First-principles data

According to MACE-MPA-0 (machine-learned potential), tetragonal HfSnSi2O8 (#119) (remark: without LO-TO splitting) has a highest phonon wavenumber at q = 0 (without LO–TO splitting) of 963 cm^-1.